Within r²SCAN+D3(BJ), magnesium scandium sulfide in R$\bar{3}$m, #166 (shear strain of +5.4% between the [11$\bar{2}$0] and [1$\bar{1}$00] directions) is found to have a directionally averaged hole effective mass (harmonic mean) of 1.443 m₀, a strain energy per atom of 3.688 meV atom⁻¹ and a τ of 0.932 GPa.